Compound; Space group; Method; Result
cubic Pd2AgSn; Fm-3m, No. 225; DFT (r2SCAN); "nearest neighbours (Pd–Ag) 2.79 Å; nearest neighbours (Pd–Sn) 2.79 Å"
monoclinic ZrNbPt4; C2/m, No. 12; DFT (r2SCAN); "nearest neighbours (Nb–Pt) 2.75 Å; nearest neighbours (Pt–Pt) 2.75 Å; nearest neighbours (Zr–Pt) 2.83 Å"
tetragonal La5ZnSi2; I4/mcm, No. 140; DFT (r2SCAN); "nearest neighbours (Si–Si) 2.51 Å; nearest neighbours (La–Si) 3.16 Å; nearest neighbours (La–Zn) 3.31 Å"
trigonal Y6Al3S14; P3, No. 143; DFT (r2SCAN); "nearest neighbours (Al–S) 2.22 Å; nearest neighbours (Y–S) 2.72 Å"
tetragonal Sc5Si2Sb; I4/mcm, No. 140; DFT (r2SCAN); "nearest neighbours (Si–Si) 2.66 Å; nearest neighbours (Sc–Si) 2.75 Å; nearest neighbours (Sc–Sb) 3.03 Å"
orthorhombic La6SnP4; Cmcm, No. 63; r2SCAN+rVV10; "nearest neighbours (La–P) 2.90 Å; nearest neighbours (La–Sn) 3.24 Å"
Lu6Co2Ga; Immm; DFT (r2SCAN); "nearest neighbours (Co–Co) 2.20 Å; nearest neighbours (Lu–Co) 2.65 Å; nearest neighbours (Lu–Ga) 2.93 Å"
LiTlNpS3; Cmcm; DFT (r2SCAN); "nearest neighbours (Li–S) 2.39 Å; nearest neighbours (Np–S) 2.70 Å; nearest neighbours (Tl–S) 3.17 Å"
NbFeB; Pnma; DFT (r2SCAN); "nearest neighbours (Fe–B) 2.16 Å; nearest neighbours (Nb–B) 2.41 Å"
monoclinic Ca2YbReO6; P21/c, No. 14; DFT (r2SCAN); "nearest neighbours (Re–O) 1.94 Å; nearest neighbours (Yb–O) 2.21 Å; nearest neighbours (Ca–O) 2.34 Å"
Sc2HfZr4; R3m; DFT (r2SCAN); "nearest neighbours (Hf–Zr) 3.12 Å; nearest neighbours (Zr–Zr) 3.17 Å; nearest neighbours (Sc–Zr) 3.18 Å"
NaPuCl6; Fm-3m; r2SCAN+rVV10; "nearest neighbours (Pu–Cl) 2.51 Å; nearest neighbours (Na–Cl) 2.76 Å"
rhombohedral SrCrSn(PO4)3; R-3, No. 148; r2SCAN+U; "nearest neighbours (P–O) 1.52 Å; nearest neighbours (Cr–O) 1.97 Å; nearest neighbours (Sn–O) 2.00 Å; nearest neighbours (Sr–O) 2.54 Å"
Fr2NaSbF6; Fm-3m; DFT (r2SCAN); "nearest neighbours (Sb–F) 2.22 Å; nearest neighbours (Na–F) 2.38 Å; nearest neighbours (Fr–F) 3.25 Å"
monoclinic Ag2ZnAl; Cm, No. 8; DFT (r2SCAN); "nearest neighbours (Ag–Al) 2.77 Å; nearest neighbours (Ag–Zn) 2.77 Å"
orthorhombic Sr2Rh3Bi4; Fmmm, No. 69; r2SCAN+rVV10; "nearest neighbours (Rh–Bi) 2.70 Å; nearest neighbours (Sr–Rh) 3.49 Å"